Simulation summary

formula, system, method, remark, result
"Ru(0001), with a quarter layer of O in hcp hollows (2×2)", "band of the bend of CH bonded to two C and Pt (mixed with the C-C stretch of CH bonded to two C and Pt; the 3rd highest in wavenumber of 5 such; 3 modes per cell) at the reacting site after the step Pt(MeCp)Me3 → C9H15Pt* + H* (Pt(MeCp)Me3 dissociates at a C-H bond of the ring's methyl), supercell cross-section 1.0 nm²", r²SCAN+rVV10, not checked against measurements; the product may have lower forms, infrared intensity per cell for polarization perpendicular to the surface 14 km/mol
hydrogen transfer from adsorbed Ta(CH3)3(NH2)Cl2 to the N-terminated ε-TaN(10-11) surface to form adsorbed Ta(CH3)3(NH)Cl2, -, RPBE//rev-vdW-DF2, this method puts whole depositions too far uphill; a bond is so stretched that an adsorbate may be little more than its pieces; a pose with a barely broken bond is lower, "reaction energy E_rxn, non-interacting separate adsorbates -1.05 eV"
Sn on the Al site at the (112)[1-10] symmetric tilt grain boundary in θ-CuAl2, one impurity atom per 0.83 nm², DFT (r2SCAN), not checked against measurements, "ΔE_seg for the lowest-energy segregation site, bulk CuAl2 substitutional reference (negative = attractive) -0.29 eV"
shorted thin-film capacitor of wurtzite-structured Ga0.67Sc0.33N(0001) with Si-terminated NiSi2(111) as top and bottom electrodes, "8 cation planes thick, ordered alloy with zigzag chains of the rarer cation, fluorite-type NiSi2 strained to fit the film, abrupt single-domain model, planes counted from the interface that the polarization points away from", r²SCAN+rVV10, not checked against measurements, cation ⟨q_Bader⟩ in cation layer 1 1.69 e; cation ⟨q_Bader⟩ in cation layer 2 1.70 e; cation ⟨q_Bader⟩ in cation layer 3 1.70 e; cation ⟨q_Bader⟩ in cation layer 4 1.70 e; cation ⟨q_Bader⟩ in cation layer 5 1.70 e; cation ⟨q_Bader⟩ in cation layer 6 1.69 e